Computed values

HfO2 in Pca21, F on O's site next to Sc on Hf's site, charge +1, spin 1/2, on the O site with 3 Hf at a mean 2.10 Å, about C1 symmetry, nucleus: O with 3 Hf at 2.03 to 2.23 Å, 2.56 Å from the atom with the most spin by r2SCAN on HSE06 geometries (remark: a lower, rearranged state exists; the electron may be partly the host's own; in a test radical the isotropic part was over 25% off the all-electron value) → isotropic ¹⁷O hyperfine coupling a -21.3 MHz, axial ¹⁷O hyperfine coupling b (A∥ = a + 2b) -21.3 MHz
HfZrO4 in Pc, La on Hf's site next to Ta on Hf's site, polar orthorhombic phase, Hf and Zr in alternate (001) planes, charge +1, spin 1/2, about C1 symmetry, nucleus: O with 1 O at 2.08 Å, 2 Hf at 2.21 to 2.25 Å and 2 Zr at 2.22 to 2.33 Å, 2.08 Å from the atom with the most spin by PBEsol on HSE06 geometries (remark: a lower, rearranged state exists) → isotropic ¹⁷O hyperfine coupling a -46.4 MHz, axial ¹⁷O hyperfine coupling b (A∥ = a + 2b) -56.7 MHz, quadrupole coupling eQVzz/h of ¹⁷O -5.18 MHz, net spin on the atom (in its Voronoi cell) 0.358 electrons
Hf1 O4 Si1 in No. 141, Hf-site Ti paired with Si-site Al, charge +2, spin 3/2, about C1 symmetry, nucleus: O with 1 Al at 1.79 Å and 1 Ti at 1.97 Å, 2.81 Å from the atom with the most spin by DD-PBE0 on HSE06 geometries → isotropic ¹⁷O hyperfine coupling a -25.2 MHz, axial ¹⁷O hyperfine coupling b (A∥ = a + 2b) -33.2 MHz, quadrupole coupling eQVzz/h of ¹⁷O -10.1 MHz, net spin on the atom (in its Voronoi cell) 0.707 electrons
monoclinic ZrO₂ in No. 14, Zr-site La paired with Zr-site Hf, charge 0, spin 1/2, about C1 symmetry, nucleus: O with 1 O at 2.11 Å, 3 Zr at 2.21 to 2.25 Å and 1 Hf at 2.50 Å, 2.11 Å from the atom with the most spin by DD-PBE0 on HSE06 geometries (remark: a lower, rearranged state exists) → isotropic ¹⁷O hyperfine coupling a -69.8 MHz, axial ¹⁷O hyperfine coupling b (A∥ = a + 2b) -75.2 MHz, quadrupole coupling eQVzz/h of ¹⁷O -7.36 MHz, net spin on the atom (in its Voronoi cell) 0.466 electrons
cubic Y2O3 in Ia-3, Al on Y's site next to Hf on Y's site, charge 0, spin 1/2, on the Y site with 6 O at a mean 2.28 Å and the Y site with 6 O at a mean 2.28 Å, about C1 symmetry, nucleus: O with 1 Hf at 2.08 Å and 3 Y at 2.27 to 2.33 Å, 4.16 Å from the atom with the most spin by HSE06 → isotropic ¹⁷O hyperfine coupling a -14.4 MHz, axial ¹⁷O hyperfine coupling b (A∥ = a + 2b) -2.41 MHz, quadrupole coupling eQVzz/h of ¹⁷O -0.88 MHz, field-gradient asymmetry η 0.51, net spin on the atom (in its Voronoi cell) 0.054 electrons, net s spin on the atom (in its PAW sphere) 0.002 electrons
α-Al₂O₃ in No. 167, Al-site Zr paired with Al-site Ge, charge +1, spin 1/2, about C3 symmetry, nucleus: O with 1 Ge at 1.82 Å and 3 Al at 1.88 to 2.06 Å, 1.82 Å from the atom with the most spin, mean of 3 alike by PBEsol on HSE06 geometries (remark: this charge is never the stable one) → isotropic ¹⁷O hyperfine coupling a -52.6 MHz, axial ¹⁷O hyperfine coupling b (A∥ = a + 2b) -8.98 MHz, quadrupole coupling eQVzz/h of ¹⁷O -3.82 MHz, net spin on the atom (in its Voronoi cell) 0.054 electrons
monoclinic Ga₂O₃, interstitial H atom paired with Ga-site Ca, charge +1, spin 1/2, on the Ga site with 6 O at a mean 2.00 Å, about C1 symmetry, nucleus: O with 2 Ga at 1.90 to 2.07 Å and 1 Ca at 2.31 Å, with the most spin by HSE06 → isotropic ¹⁷O hyperfine coupling a -55.8 MHz, axial ¹⁷O hyperfine coupling b (A∥ = a + 2b) -126 MHz, quadrupole coupling eQVzz/h of ¹⁷O -14.1 MHz, field-gradient asymmetry η 0.55, net spin on the atom (in its Voronoi cell) 0.848 electrons, net s spin on the atom (in its PAW sphere) 0.013 electrons
MgO in Fm-3m, B on Mg's site next to B on Mg's site, charge +1, spin 1/2, about C2 symmetry, nucleus: O with 1 B at 1.49 Å and 5 Mg at 2.10 to 2.41 Å, 1.49 Å from the atom with the most spin, mean of 2 alike by PBEsol on HSE06 geometries (remark: this charge is never the stable one) → isotropic ¹⁷O hyperfine coupling a -19.8 MHz, axial ¹⁷O hyperfine coupling b (A∥ = a + 2b) -10.2 MHz, quadrupole coupling eQVzz/h of ¹⁷O -4.22 MHz, net spin on the atom (in its Voronoi cell) 0.061 electrons
α-quartz SiO₂, Si-site Mg paired with Si-site Ga, charge 0, spin 1/2, about C1 symmetry, nucleus: O with 1 O at 1.33 Å and 1 Mg at 2.13 Å, part of the defect and with the most spin by PBEsol on HSE06 geometries → isotropic ¹⁷O hyperfine coupling a -22.0 MHz, axial ¹⁷O hyperfine coupling b (A∥ = a + 2b) -102 MHz, quadrupole coupling eQVzz/h of ¹⁷O 16.6 MHz, net spin on the atom (in its Voronoi cell) 0.603 electrons
Si2N2O in Cmc21, Al on Si's site next to P on Si's site, charge +1, spin 1/2, about C1 symmetry, nucleus: O with 2 Si at 1.62 Å, 2.68 Å from the atom with the most spin by PBEsol on HSE06 geometries → isotropic ¹⁷O hyperfine coupling a -2.14 MHz, axial ¹⁷O hyperfine coupling b (A∥ = a + 2b) -4.34 MHz, quadrupole coupling eQVzz/h of ¹⁷O -5.07 MHz, net spin on the atom (in its Voronoi cell) 0.025 electrons
rutile TiO₂, Ti-site W, charge 0, spin 1, about Cs symmetry, nucleus: O with 2 Ti at 1.96 to 2.02 Å and 1 W at 1.98 Å, 3.47 Å from the atom with the most spin, mean of 2 alike by DD-PBE0 on HSE06 geometries → isotropic ¹⁷O hyperfine coupling a 0.77 MHz, axial ¹⁷O hyperfine coupling b (A∥ = a + 2b) -3.05 MHz, quadrupole coupling eQVzz/h of ¹⁷O -1.58 MHz, net spin on the atom (in its Voronoi cell) 0.045 electrons
rutile GeO₂ in No. 136, Ge-site Co, charge -2, spin 3/2, about D2h symmetry, nucleus: O with 3 Ge at 1.86 to 1.90 Å, 4.38 Å from the atom with the most spin, mean of 2 alike by r2SCAN on HSE06 geometries (remark: in a test radical the isotropic part was over 25% off the all-electron value) → isotropic ¹⁷O hyperfine coupling a -4.04 MHz, axial ¹⁷O hyperfine coupling b (A∥ = a + 2b) -0.26 MHz
B4 ZnO, Zn-site Os, charge +1, spin 3/2, about Cs symmetry, nucleus: O with 3 Zn at 2.00 to 2.03 Å and 1 Os at 2.09 Å, 2.09 Å from the atom with the most spin by PBEsol on HSE06 geometries (remark: the ground state is unsure) → isotropic ¹⁷O hyperfine coupling a -0.96 MHz, axial ¹⁷O hyperfine coupling b (A∥ = a + 2b) -2.49 MHz, quadrupole coupling eQVzz/h of ¹⁷O -2.66 MHz, net spin on the atom (in its Voronoi cell) 0.066 electrons